| compound | symmetry | system | functional | remark | result |
|---|---|---|---|---|---|
| Y2AgGa | No. 123 | fixed Y2CuGa cell | PBEsol | - | near-Fermi-level density of states (DOS, window half-width ≈ 0.2 eV) 0.701 states/eV per atom; mean Fermi speed 3.350 10⁵ m/s; directionally averaged bare plasma frequency 3.647 eV; Drude plasma frequency for light polarized in the basal plane 3.647 eV; Drude ħω_p (c-axis component) 3.646 eV; ⟨ρλ⟩ (orientational average) 16.19 10⁻¹⁶ Ω m² |
| MgPd5 | Cmmm | +2.4% biaxial strain in the (001) plane | HISS | - | near-Fermi-level density of states (DOS, window half-width ≈ 0.2 eV) 0.493 states/eV per atom; ΔE vs. the undeformed cell 4.224 meV per atom; avg. in-plane stress (+ = tension) 1.614 GPa |
| Li3Ru | P63/mmc | on the lattice of Mg3Ru | HSE03 | - | near-Fermi-level density of states (DOS, window half-width ≈ 0.2 eV) 0.619 states/eV per atom; spin polarisation near the Fermi level -59.84 %; maximum spin magnetic moment on a single atom 2.000 μB |
| Rb2ZnF6 | No. 225 | fixed Rb2HgF6 cell | r²SCAN | doubtful: a missing or small moment may come from starting with too little spin, or none | near-Fermi-level density of states (DOS, window half-width ≈ 0.2 eV) 1.107 states/eV per atom |
| Ir2CuNi | No. 119 | - | r²SCAN | - | near-Fermi-level density of states (DOS, window half-width ≈ 0.2 eV) 0.889 states/eV per atom; mean Fermi speed 3.240 10⁵ m/s |
| ZrZnNi4 | No. 216 | pressure: 2.5 GPa | LDA | - | near-Fermi-level density of states (DOS, window half-width ≈ 0.2 eV) 0.608 states/eV per atom |
| V5W4 | No. 164 | - | r²SCAN | - | near-Fermi-level density of states (DOS, window half-width ≈ 0.2 eV) 0.970 states/eV per atom |
| IrNiGeSi | No. 31 | - | HSE03+SOC | - | near-Fermi-level density of states (DOS, window half-width ≈ 0.2 eV) 0.129 states/eV per atom |
| Sc2IrCu | No. 225 | under biaxial strain of +2.4% in the (110) plane | HSE06 | - | near-Fermi-level density of states (DOS, window half-width ≈ 0.2 eV) 0.450 states/eV per atom; mean Fermi speed 5.590 10⁵ m/s; ΔE vs. the undeformed cell 10.97 meV per atom; avg. in-plane stress (+ = tension) 4.131 GPa |
| Cu2InSnSb2 | No. 160 | - | LDA | - | near-Fermi-level density of states (DOS, window half-width ≈ 0.2 eV) 0.405 states/eV per atom |
| CaCo2Si2 | I4/mmm | -2.4% biaxial strain in the (001) plane | PBEsol | - | near-Fermi-level density of states (DOS, window half-width ≈ 0.2 eV) 0.411 states/eV per atom; ΔE vs. the undeformed cell 14.72 meV per atom; avg. in-plane stress (+ = tension) -6.826 GPa |
| HfMoN | P4/nmm | - | LDA | - | near-Fermi-level density of states (DOS, window half-width ≈ 0.2 eV) 0.393 states/eV per atom |